Q: What does r²SCAN give for the Sc-Cu compound Sc2Cu (space group Pnma, #62)?
A: The plasma frequency ωp is 1.80 eV, the root mean square (RMS) electron velocity on the Fermi surface is 2.13 ×10⁵ m/s, the ρλ is 35.6 ×10⁻¹⁶ Ω m², the ωp,min is 1.68 eV, the highest plasma frequency ωp in any direction is 2.00 eV and the best-axis ρλ is 30.6 ×10⁻¹⁶ Ω m².

Q: What does r²SCAN give for the Ca-Pd-Ga compound Ca3PdGa2 (space group Pnma, #62)?
A: The plasma frequency ωp is 2.91 eV, the root mean square (RMS) electron velocity on the Fermi surface is 3.66 ×10⁵ m/s, the ρλ is 22.6 ×10⁻¹⁶ Ω m², the ωp,min is 1.98 eV, the highest plasma frequency ωp in any direction is 4.18 eV and the best-axis ρλ is 11.5 ×10⁻¹⁶ Ω m².

Q: What does r²SCAN give for the Ti-Rh-In compound Ti2Rh3In2 (space group R-3m, #166)?
A: The plasma frequency ωp is 3.36 eV, the root mean square (RMS) electron velocity on the Fermi surface is 4.45 ×10⁵ m/s, the ρλ is 21.4 ×10⁻¹⁶ Ω m², the ωp,min is 3.11 eV, the highest plasma frequency ωp in any direction is 3.80 eV and the best-axis ρλ is 17.1 ×10⁻¹⁶ Ω m².

Q: What does r²SCAN+rVV10 give for La8IrPt3Te4 (lanthanum iridium platinum telluride) (space group R-3m, #166)?
A: The plasma frequency ωp is 2.54 eV, the root mean square (RMS) electron velocity on the Fermi surface is 3.62 ×10⁵ m/s, the ρλ is 30.7 ×10⁻¹⁶ Ω m², the ωp,min is 2.15 eV, the highest plasma frequency ωp in any direction is 2.72 eV and the best-axis ρλ is 27.7 ×10⁻¹⁶ Ω m².

Q: What does r²SCAN+rVV10 give for Ba6BiSe2I3 (space group C2/m, #12)?
A: The plasma frequency ωp is 2.89 eV, the root mean square (RMS) electron velocity on the Fermi surface is 5.91 ×10⁵ m/s, the ρλ is 35.6 ×10⁻¹⁶ Ω m², the ωp,min is 2.78 eV, the highest plasma frequency ωp in any direction is 2.95 eV and the best-axis ρλ is 34.6 ×10⁻¹⁶ Ω m².

Task: estimate the r²SCAN result for the Ba-Pt-In compound Ba2PtIn (space group Amm2, #38).
Answer: plasma frequency ωp 3.06 eV, root mean square (RMS) electron velocity on the Fermi surface 3.78 ×10⁵ m/s, ρλ 22.1 ×10⁻¹⁶ Ω m², ωp,min 1.68 eV, highest plasma frequency ωp in any direction 3.82 eV and best-axis ρλ 15.9 ×10⁻¹⁶ Ω m²

Task: estimate the r²SCAN+U result for MnPdIrO6 (space group P-31c).
Answer: plasma frequency ωp 0.88 eV, root mean square (RMS) electron velocity on the Fermi surface 1.60 ×10⁵ m/s, ρλ 117 ×10⁻¹⁶ Ω m², ωp,min 0.64 eV, highest plasma frequency ωp in any direction 0.99 eV and best-axis ρλ 102 ×10⁻¹⁶ Ω m²

Task: estimate the r²SCAN result for the Pd-In-Bi compound Pd8InBi2 (space group Immm, #71).
Answer: plasma frequency ωp 4.39 eV, root mean square (RMS) electron velocity on the Fermi surface 6.33 ×10⁵ m/s, ρλ 17.2 ×10⁻¹⁶ Ω m², ωp,min 3.52 eV, highest plasma frequency ωp in any direction 5.51 eV and best-axis ρλ 11.8 ×10⁻¹⁶ Ω m²